Q: What does ωB97M-V//PBE0-D3(BJ) give for the gas-phase reaction MoOCl4 → MoOCl3 + Cl?
A: The bond dissociation enthalpy at 298 K is 181.2 kJ/mol, the Gibbs energy of reaction at 298 K and 1 bar is 133 kJ/mol, the Gibbs energy of reaction at 500 K and 1 bar is 101 kJ/mol and the Gibbs energy of reaction at 700 K and 1 bar is 70 kJ/mol.

Task: estimate the ωB97M-V//PBE0-D3(BJ) result for the gas-phase reaction YCl2I → YCl2 + I (remark: not checked against measurements).
Answer: bond dissociation enthalpy at 298 K 365.1 kJ/mol, Gibbs energy of reaction at 298 K and 1 bar 328 kJ/mol, Gibbs energy of reaction at 500 K and 1 bar 301 kJ/mol and Gibbs energy of reaction at 700 K and 1 bar 275 kJ/mol

Task: estimate the r2SCAN-D4//PBE0-D3(BJ) result for the gas-phase reaction AuMe(OH2) → AuMe + H2O (remark: this method missed its lab check).
Answer: bond dissociation enthalpy at 298 K 71.4 kJ/mol

Task: estimate the PBE0-D3(BJ) result for the gas-phase reaction IrCl(cod) → IrCl + cod (cod: 1,5-cyclooctadiene) (remark: not checked against measurements; spin-orbit coupling is treated only roughly).
Answer: bond dissociation enthalpy at 298 K 435.8 kJ/mol and reaction entropy at 298 K and 1 bar 191 J/(mol K)

Q: What does ωB97M(2)//PBE0-D3(BJ) give for the gas-phase reaction AsEt3 → AsEt2 + Et?
A: The bond dissociation enthalpy at 298 K is 268.8 kJ/mol.

Task: estimate the ωB97M-V//PBE0-D3(BJ) result for the gas-phase reaction YCl → Y + Cl (remark: not checked against measurements).
Answer: bond dissociation enthalpy at 298 K 509.4 kJ/mol, Gibbs energy of reaction at 298 K and 1 bar 480 kJ/mol, Gibbs energy of reaction at 500 K and 1 bar 459 kJ/mol and Gibbs energy of reaction at 700 K and 1 bar 437 kJ/mol

Q: What does ωB97M-V//PBE0-D3(BJ) give for the gas-phase reaction RuCpMe(CO)2 → RuMe(CO)2 + Cp (remark: not checked against measurements; unsure, as CCSD(T) disagrees)?
A: The bond dissociation enthalpy at 298 K is 414.7 kJ/mol, the Gibbs energy of reaction at 298 K and 1 bar is 347 kJ/mol, the Gibbs energy of reaction at 500 K and 1 bar is 302 kJ/mol and the Gibbs energy of reaction at 700 K and 1 bar is 257 kJ/mol.

Q: What does ωB97M(2)//PBE0-D3(BJ) give for the gas-phase reaction Al(SiH3)3 → Al(SiH3)2 + SiH3 (remark: not checked against measurements)?
A: The bond dissociation enthalpy at 298 K is 281.7 kJ/mol.

Task: estimate the ωB97M(2)//PBE0-D3(BJ) result for the gas-phase reaction Ge(CH2Ph)Cl3 → GeCl3 + CH2Ph.
Answer: bond dissociation enthalpy at 298 K 289.5 kJ/mol

Task: estimate the CCSD(T)//PBE0-D3(BJ) result for the gas-phase reaction AlMe2(CH2tBu) → AlMe2 + CH2tBu (remark: not checked against measurements).
Answer: bond dissociation enthalpy at 298 K 330.7 kJ/mol

Task: estimate the ωB97M(2)//PBE0-D3(BJ) result for the gas-phase reaction Pt(CO)3(SMe2) → Pt(CO)2(SMe2) + CO (remark: not checked against measurements).
Answer: bond dissociation enthalpy at 298 K 62.2 kJ/mol

Q: What does ωB97M-V//PBE0-D3(BJ) give for the gas-phase reaction PPh3 → PPh2 + Ph (remark: not checked against measurements)?
A: The bond dissociation enthalpy at 298 K is 344.6 kJ/mol, the Gibbs energy of reaction at 298 K and 1 bar is 284 kJ/mol, the Gibbs energy of reaction at 500 K and 1 bar is 241 kJ/mol and the Gibbs energy of reaction at 700 K and 1 bar is 197 kJ/mol.

Task: estimate the CCSD(T)//PBE0-D3(BJ) result for the gas-phase reaction InMe2(OH) → InMe(OH) + Me (remark: not checked against measurements).
Answer: bond dissociation enthalpy at 298 K 258.4 kJ/mol

Q: What does r2SCAN-D4//PBE0-D3(BJ) give for the gas-phase reaction NbF5(SMe2) → NbF5 + Me2S (remark: not checked against measurements)?
A: The bond dissociation enthalpy at 298 K is 87.3 kJ/mol.

Task: estimate the r2SCAN-D4//PBE0-D3(BJ) result for the gas-phase reaction Rh(C5Me5)(cod) → Rh(cod) + C5Me5 (cod: 1,5-cyclooctadiene) (remark: not checked against measurements).
Answer: bond dissociation enthalpy at 298 K 371.4 kJ/mol

Q: What does r2SCAN-D4//PBE0-D3(BJ) give for the gas-phase reaction ZnMe(acac) → Zn(acac) + Me (acac: acetylacetonato) (remark: the same calculation in ωB97M-V missed its lab check)?
A: The bond dissociation enthalpy at 298 K is 289.9 kJ/mol.

Q: What does ωB97M-V//PBE0-D3(BJ) give for the gas-phase reaction NiCl2(PH3) → NiCl2 + PH3 (remark: this method missed its lab check; a ground state's spin is unsure)?
A: The bond dissociation enthalpy at 298 K is 75.3 kJ/mol, the Gibbs energy of reaction at 298 K and 1 bar is 42 kJ/mol, the Gibbs energy of reaction at 500 K and 1 bar is 19 kJ/mol and the Gibbs energy of reaction at 700 K and 1 bar is -4 kJ/mol.

Q: What does r2SCAN-D4//PBE0-D3(BJ) give for the gas-phase reaction Zr(NMe2)3(NSi2H6) → Zr(NMe2)3 + NSi2H6 (NSi2H6: disilylamido) (remark: not checked against measurements)?
A: The bond dissociation enthalpy at 298 K is 439.8 kJ/mol.

Task: estimate the CCSD(T)//PBE0-D3(BJ) result for the gas-phase reaction Fe(CO)4(NCMe) → Fe(CO)4 + MeCN (NCMe: acetonitrile) (remark: a ground state's spin is unsure; a large T1 diagnostic).
Answer: bond dissociation enthalpy at 298 K 129.3 kJ/mol

Q: What does PBE0-D3(BJ) give for the gas-phase reaction ScCl3(PMe3) → ScCl3 + PMe3 (remark: not checked against measurements)?
A: The bond dissociation enthalpy at 298 K is 158.0 kJ/mol and the reaction entropy at 298 K and 1 bar is 156 J/(mol K).

Task: estimate the ωB97M(2)//PBE0-D3(BJ) result for the gas-phase reaction LaCl2(NHMe) → LaCl2 + NHMe (remark: not checked against measurements).
Answer: bond dissociation enthalpy at 298 K 386.2 kJ/mol

Task: estimate the CCSD(T)//PBE0-D3(BJ) result for the gas-phase reaction GaH3(PH3) → GaH3 + PH3.
Answer: bond dissociation enthalpy at 298 K 47.7 kJ/mol

Task: estimate the PBE0-D3(BJ) result for the gas-phase reaction TaF4Br → TaF3Br + F.
Answer: bond dissociation enthalpy at 298 K 553.5 kJ/mol and reaction entropy at 298 K and 1 bar 152 J/(mol K)

Q: What does ωB97M(2)//PBE0-D3(BJ) give for the gas-phase reaction SiF3(OPh) → SiF3 + OPh (remark: not checked against measurements)?
A: The bond dissociation enthalpy at 298 K is 445.8 kJ/mol.